Within PBEsol, CdBaTe$_2$ (R$\bar{3}$m) (under 6 GPa pressure) is found to have a theoretical minimum direct energy gap of 1.163 eV.

Within PBE, AlGaBN$_3$ (P3m1) (under 4.5 GPa pressure) is found to have a theoretical minimum direct energy gap of 3.321 eV.